According to r²SCAN+rVV10, HfSe3(001) (P21/m) on a HfZrO4(001) (P21) [ferroelectric hafnia (100)] substrate has a work of separation of 0.388 J m-2, a minimum distance across the interface d_min of 3.10 Å and a potential step due to the interface dipole of -0.528 eV.
At the r²SCAN+rVV10 level, ScSe(100) (Fm-3m) on a BaO(100) (Fm-3m) substrate (remark: this method failed a lab check: work of separation) shows a work of separation of 1.33 J m-2.
At the r²SCAN+rVV10 level, PbS(110) (Fm-3m) on a GeTe(11-20) (R3m) substrate shows a work of separation of 0.918 J m-2, a minimum distance across the interface d_min of 2.47 Å and a potential step due to the interface dipole of -0.746 eV.
According to r²SCAN+rVV10, BaMoO3(100) (Pm-3m) on a ZrRh3(100) (Pm-3m) substrate has a work of separation of 3.44 J m-2, a minimum distance across the interface d_min of 2.05 Å and a work function of BaMoO3 minus that of ZrRh3 of -1.49 eV.
According to r²SCAN+rVV10, P4/mmm TiAl(101) on P2/c ScNbO4(010) (remark: this method failed a lab check: work of separation) has a work of separation of 1.81 J m-2.
According to r²SCAN+rVV10, Au(110) (Fm-3m) on a Co2FeGa(110) (Fm-3m) substrate has a work of separation of 3.00 J m-2, a minimum distance across the interface d_min of 2.58 Å and a work function of Au minus that of Co2FeGa of 0.356 eV.
At the r²SCAN+rVV10 level, HoNiSb(100) (F-43m) on a BaSnO3(100) (Pm-3m) substrate shows a work of separation of 1.96 J m-2, a minimum distance across the interface d_min of 1.89 Å and a potential step due to the interface dipole of 0.504 eV.
At the r²SCAN+rVV10 level, Pd(111) (Fm-3m) on a Bi2O3(010) (P21/c) substrate, lattice match 3 (remark: this method failed a lab check: work of separation) shows a work of separation of 1.09 J m-2.
At the r²SCAN+rVV10 level, ZrO2(11-1) (P21/c) on a LuTaO4(11-1) (P2/c) substrate, lattice match 2 shows a work of separation of 2.04 J m-2, a minimum distance across the interface d_min of 2.04 Å and a potential step due to the interface dipole of -0.764 eV.
According to r²SCAN+rVV10, Pm-3m CsCl(100) on I-42d CuInS2(110) has a work of separation of 0.548 J m-2, a minimum distance across the interface d_min of 2.44 Å and a potential step due to the interface dipole of 0.0596 eV.
According to r²SCAN+rVV10, Rh(110) (Fm-3m) on an YAlO3(001) (Pnma) substrate (remark: this method failed a lab check: work of separation) has a work of separation of 1.88 J m-2.
According to r²SCAN+rVV10, P63/mmc BN(0001) on F-43m ZnSe(110) has a work of separation of 0.242 J m-2, a minimum distance across the interface d_min of 3.41 Å and a potential step due to the interface dipole of -0.173 eV.
According to r²SCAN+rVV10, YSi2(001) (I41/amd) on a CuAlSe2(110) (I-42d) substrate (remark: this method failed a lab check: work of separation) has a work of separation of 0.835 J m-2.
At the r²SCAN+rVV10 level, ZnSe(110) (F-43m) on a Ca2PI(10-11) (R-3m) substrate shows a work of separation of 0.346 J m-2, a minimum distance across the interface d_min of 2.59 Å and a potential step due to the interface dipole of -0.0277 eV.
At the r²SCAN+rVV10 level, ThSe(100) (Fm-3m) on a KNbO3(100) (Amm2) substrate (remark: this method failed a lab check: work of separation) shows a work of separation of 0.654 J m-2.
According to r²SCAN+rVV10, F-43m CdSe(111)A on R-3m Sb2Te3(0001) has a work of separation of 0.360 J m-2, a minimum distance across the interface d_min of 3.20 Å and a potential step due to the interface dipole of 0.419 eV.
According to r²SCAN+rVV10, Ti3Se4(10-10) (P63/m) on a LaTe(100) (Fm-3m) substrate has a work of separation of 1.09 J m-2, a minimum distance across the interface d_min of 2.93 Å and a work function of Ti3Se4 minus that of LaTe of 1.93 eV.
At the r²SCAN+rVV10 level, Fm-3m MgS(100) on P213 ZrOS(100) shows a work of separation of 1.14 J m-2, a minimum distance across the interface d_min of 1.98 Å and a potential step due to the interface dipole of 0.388 eV.
According to r²SCAN+rVV10, Pm-3m YPt3(111) on Pm-3m LaB6(111) has a work of separation of 4.10 J m-2, a minimum distance across the interface d_min of 2.26 Å and a work function of YPt3 minus that of LaB6 of 0.504 eV.
According to r²SCAN+rVV10, Na(100) (Im-3m) on a FeF2(110) (P42/mnm) substrate (remark: this method failed a lab check: work of separation) has a work of separation of 0.780 J m-2.
According to r²SCAN+rVV10, R-3m Cs2O(0001) on F-43m GaAs(111)A, fit 2 has a work of separation of 0.418 J m-2, a minimum distance across the interface d_min of 3.99 Å and a potential step due to the interface dipole of -1.71 eV.
At the r²SCAN+rVV10 level, the interface between Sn(100) and anti-anatase-type Mo2N(101) shows a work of separation of 2.16 J m-2, a work of adhesion W_ad (at most 2γ_metal) of 1.19 J m-2, an equilibrium contact angle of 0 degrees and an equilibrium interface separation d_eq of 1.87 Å.
According to r²SCAN+rVV10, Al(110) (Fm-3m) on a ZrMo2(110) (Fd-3m) substrate has a work of separation of 4.17 J m-2, a minimum distance across the interface d_min of 2.58 Å and a work function of Al minus that of ZrMo2 of 0.0762 eV.
According to r²SCAN+rVV10, ScPtSb(110) (F-43m) on a CdTe(110) (F-43m) substrate has a work of separation of 1.37 J m-2, a minimum distance across the interface d_min of 2.77 Å and a potential step due to the interface dipole of 0.0904 eV.
At the r²SCAN+rVV10 level, Bi4Ge3O12(110) (I-43d) on an Ar(110) (Fm-3m) substrate shows a work of separation of 0.130 J m-2, a minimum distance across the interface d_min of 3.30 Å and a potential step due to the interface dipole of 0.160 eV.
According to r²SCAN+rVV10, Bi2TeO5(100) (Aem2) on a BiOCl(001) (P4/nmm) substrate has a work of separation of 0.275 J m-2, a minimum distance across the interface d_min of 3.15 Å and a potential step due to the interface dipole of 0.108 eV.
At the r²SCAN+rVV10 level, the interface between Pd(111) and HfO2(110) (polar orthorhombic hafnia type) (remark: this method failed a lab check: a work of adhesion's change between two substrates) shows a work of separation of 1.68 J m-2, a work of adhesion W_ad (at most 2γ_metal) of 1.68 J m-2 and an equilibrium contact angle of 96.4 degrees.
At the r²SCAN+rVV10 level, LaB6(111) (Pm-3m) on a TaO2(100) (P42/mnm) substrate shows a work of separation of 1.46 J m-2, a minimum distance across the interface d_min of 1.50 Å and a work function of LaB6 minus that of TaO2 of -0.327 eV.
According to r²SCAN+rVV10, CuAlSe2(103) (I-42d) on a Sr2Sn(100) (Pnma) substrate has a work of separation of 1.23 J m-2, a minimum distance across the interface d_min of 2.73 Å and a potential step due to the interface dipole of 3.42 eV.
At the r²SCAN+rVV10 level, HfRu(100) (Pm-3m) on an AgCu2PS4(110) (Pmn21) substrate (remark: this method failed a lab check: work of separation) shows a work of separation of 3.02 J m-2.
According to r²SCAN+rVV10, Ta(100) (Im-3m) on a CuAlO2(01-12) (R-3m) substrate (remark: this method failed a lab check: work of separation) has a work of separation of 2.11 J m-2.
According to r²SCAN+rVV10, Mg2Si(110) (Fm-3m) on a NaI(110) (Fm-3m) substrate, lattice match 2 has a work of separation of 0.390 J m-2, a minimum distance across the interface d_min of 2.85 Å and a potential step due to the interface dipole of 0.920 eV.